First-principles data

surface step W(CH2)(ads) → W(ads) + CH2(ads) on tetragonal-phase WSi2(112) with Si termination by RPBE//rev-vdW-DF2 -> activation barrier from the adsorbed reactant 1.42 eV
reaction AlH(iPr-amd)* → AlH* + iPr-amd* on Cu(111), iPr-amd: N,N'-diisopropylacetamidinate by r²SCAN+rVV10//rev-vdW-DF2 (remark: the same calculation in rev-vdW-DF2 missed its lab check; DFT didn't follow the whole path) -> activation barrier from the adsorbed reactant 1.58 eV
formation of SiN(C(CH3)(NCH(CH3)2))(CH(CH3)2)* and H* from SiHN(C(CH3)(NCH(CH3)2))(CH(CH3)2)* on the CoSi2(111) surface terminated by Si atoms by r²SCAN+rVV10//rev-vdW-DF2 (remark: the same calculation in rev-vdW-DF2 missed its lab check) -> activation barrier from the adsorbed reactant 0.85 eV
the reaction Ti(CH3CH(CH2)CH3)F3* → TiF3* + CH3CH(CH2)CH3* on Al-terminated γ-TiAl(110) by rev-vdW-DF2 (remark: this method missed its lab check) -> activation barrier from the adsorbed reactant 0.96 eV
the reaction CHCHO* → HCO* + CH* on W(110) by optB88-vdW//rev-vdW-DF2 (remark: the same calculation in rev-vdW-DF2 missed its lab check) -> activation barrier from the adsorbed reactant 0.60 eV
SiF3N(CH3)2(a) → N(CH3)2(a) + SiF3(a), NiSi(111), Ni/Si termination by optB88-vdW//rev-vdW-DF2 (remark: the same calculation in rev-vdW-DF2 missed its lab check) -> activation barrier from the adsorbed reactant 0.19 eV, energy of the transition state relative to the gas-phase reactant -0.53 eV
reaction acac* → CH3C(O)CC(CH3)O* + H* on Al-terminated RuAl(100), acac: acetylacetonate by rev-vdW-DF2 (remark: this method missed its lab check) -> activation barrier from the adsorbed reactant 0.95 eV
SiH3N(CH3)2(a) → N(CH3)2(a) + SiH3(a) on the molybdenum (321) surface by r²SCAN+rVV10//rev-vdW-DF2 (remark: the same calculation in rev-vdW-DF2 missed its lab check; it probably has a faster way to split) -> activation barrier from the adsorbed reactant 0.24 eV, energy of the transition state relative to the gas-phase reactant -3.10 eV
reaction Ru(Me-amd)2* → Ru(Me-amd)* + Me-amd* on Ru(0001), Me-amd: N,N'-dimethylacetamidinate by optB88-vdW//rev-vdW-DF2 (remark: the same calculation in rev-vdW-DF2 missed its lab check) -> activation barrier from the adsorbed reactant 0.61 eV
the reaction SiCl2F* → SiClF* + Cl* on Ni-terminated δ-Ni2Si(100) (axes b < a < c) by optB88-vdW//rev-vdW-DF2 (remark: the same calculation in rev-vdW-DF2 missed its lab check; only an estimate, as no saddle converged) -> activation barrier from the adsorbed reactant 0.44 eV
O–H bond scission in adsorbed OH on Rh(111) with an O precoverage of 7.9 × 10^14 cm⁻², surface cell area 1.01 nm² by r²SCAN+rVV10//rev-vdW-DF2 (remark: the same calculation in rev-vdW-DF2 missed its lab check on clean surfaces' barriers; the layer rearranges into a higher form than its reference, and a lower one may exist; the search may have missed a lower arrangement of the layer; the slab's lower magnetic state isn't used) -> activation barrier from the adsorbed reactant 1.52 eV, reverse activation barrier from the separately adsorbed products 1.22 eV, energy of the transition state less that on the clean surface, both relative to the gas 1.19 eV
CH3CH(a) → CH3C(a) + H(a) on the Pt(111) facet by RPBE//rev-vdW-DF2 -> activation barrier from the adsorbed reactant 0.21 eV
the reaction (CH3)2NNH2* → CH3N(CH2)NH2* + H* on Ir(111) precovered with 11.6 F per nm², 1.03 nm² cell by rev-vdW-DF2 (remark: this method missed its lab check on clean surfaces' barriers) -> activation barrier from the adsorbed reactant 0.36 eV, energy of the transition state less that on the clean surface, both relative to the gas -2.46 eV
the reaction (CH3)3CNH2* → CH3C(CH3)CH3* + NH2* on N/Ti-terminated TiN(100) by optB88-vdW//rev-vdW-DF2 (remark: the same calculation in rev-vdW-DF2 missed its lab check) -> activation barrier from the adsorbed reactant 1.68 eV, energy of the transition state relative to the gas-phase reactant 0.49 eV
Al–ligand bond breaking on Al-terminated Al3Ta(110) (Al(N(CH3)2)(CH3O)* → Al(N(CH3)2)* + CH3O*) by optB88-vdW//rev-vdW-DF2 (remark: the same calculation in rev-vdW-DF2 missed its lab check) -> activation barrier from the adsorbed reactant 0.59 eV
reaction Al(iPr-amd)(C2H5)2* → Al(iPr-amd)(C2H5)* + C2H5* on Al/Co-terminated CoAl(110), iPr-amd: N,N'-diisopropylacetamidinate by r²SCAN+rVV10//rev-vdW-DF2 (remark: the same calculation in rev-vdW-DF2 missed its lab check; the saddle has no imaginary mode on a rigid slab; the slab's lower magnetic state isn't used) -> activation barrier from the adsorbed reactant 0.10 eV, energy of the transition state relative to the gas-phase reactant -1.56 eV
loss of one I atom from adsorbed CH3I to the surface, forming CH3* and I*, on Si-terminated MoSi2(112) in the tetragonal phase by rev-vdW-DF2 (remark: this method missed its lab check) -> activation barrier from the adsorbed reactant 0.46 eV, energy of the transition state relative to the gas-phase reactant -0.07 eV
elementary step Al(CH3CH(CH3)O)I* → CH3CH(CH3)O* + AlI* on Al3Ti(110) (Al termination) by r²SCAN+rVV10//rev-vdW-DF2 (remark: the same calculation in rev-vdW-DF2 missed its lab check; the saddle has no imaginary mode on a rigid slab) -> activation barrier from the adsorbed reactant 0.87 eV
Al(CH2CHCH2)Cl(a) → AlCl(a) + CH2CHCH2(a), IrAl(110), Al/Ir termination by rev-vdW-DF2 (remark: this method missed its lab check) -> activation barrier from the adsorbed reactant 0.32 eV
the reaction SiF3N(CH3)2* → N(CH3)2* + SiF3* on Si-terminated TaSi2(10-12) by rev-vdW-DF2 (remark: this method missed its lab check) -> activation barrier from the adsorbed reactant 0.37 eV, energy of the transition state relative to the gas-phase reactant -0.21 eV
SiCl3N(CH3)2* → N(CH3)2* + SiCl3* over the Si-terminated (011) facet of PtSi (b < a < c) by optB88-vdW//rev-vdW-DF2 (remark: the same calculation in rev-vdW-DF2 missed its lab check) -> activation barrier from the adsorbed reactant 0.62 eV, energy of the transition state relative to the gas-phase reactant -0.37 eV
the reaction SiI2OC(CH3)(CHC(CH3)(O))* → SiIOC(CH3)(CHC(CH3)(O))* + I* on Si-terminated MnP-type RhSi(011) (axes b < a < c) by RPBE//rev-vdW-DF2 (remark: the barrier may be too low, as DFT didn't follow the whole path) -> activation barrier from the adsorbed reactant 0.26 eV
splitting of surface-bound Ta(CH3O)3(NH3) into surface-bound Ta(CH3O)2(NH3) and CH3O on the nitrogen-terminated (10-11) face of the epsilon phase of TaN by optB88-vdW//rev-vdW-DF2 (remark: the same calculation in rev-vdW-DF2 missed its lab check) -> activation barrier from the adsorbed reactant 0.48 eV
the reaction CH3N* → CH3* + N* on Si-terminated IrSi(011) (axes b < a < c) by r²SCAN+rVV10//rev-vdW-DF2 (remark: the same calculation in rev-vdW-DF2 missed its lab check) -> activation barrier from the adsorbed reactant 2.21 eV
dissociation of adsorbed (CH3)3CNH into adsorbed (CH3)3CN and H on Mo/N-terminated β-Mo2N(001) by r²SCAN+rVV10//rev-vdW-DF2 (remark: the same calculation in rev-vdW-DF2 missed its lab check) -> activation barrier from the adsorbed reactant 1.11 eV
reaction Cu(cod)* → Cu(cyclo[CH2CH2CHCHCH2CHCHCH])* + H* on Al-terminated θ-CuAl2(001), cod: 1,5-cyclooctadiene by RPBE//rev-vdW-DF2 (remark: the barrier may be too low, as DFT didn't follow the whole path) -> activation barrier from the adsorbed reactant 1.15 eV
reaction TiF* → Ti* + F* on Si/Ti-terminated C54-TiSi2(131) (axes a < b < c) by optB88-vdW//rev-vdW-DF2 (remark: the same calculation in rev-vdW-DF2 missed its lab check) -> activation barrier from the adsorbed reactant 1.22 eV
reaction CO* → C* + O* on Al/Ni-terminated NiAl(110) precovered with 8.5 CO per nm², surface cell area 0.94 nm² by rev-vdW-DF2 (remark: this method missed its lab check on clean surfaces' barriers; the barrier may be too high, as the path starts above the reactants' lowest state; the saddle has no imaginary mode on a rigid slab; the surface itself rearranges; the saddle is mainly another motion than the bond's breaking) -> activation barrier from the adsorbed reactant 1.79 eV, energy of the transition state relative to the gas-phase reactant 1.44 eV, energy of the transition state less that on the clean surface, both relative to the gas 1.16 eV
CH3N(a) → CH2N(a) + H(a) on the Co(0001) facet by r²SCAN+rVV10//rev-vdW-DF2 (remark: the same calculation in rev-vdW-DF2 missed its lab check) -> activation barrier from the adsorbed reactant 0.63 eV
loss of one O atom from adsorbed CH3C(O)CHC(CH2)O to the surface, forming CH3C(O)CHCCH2* and O*, on Si-terminated NiSi2(111) by optB88-vdW//rev-vdW-DF2 (remark: the same calculation in rev-vdW-DF2 missed its lab check; the surface itself rearranges) -> activation barrier from the adsorbed reactant 0.57 eV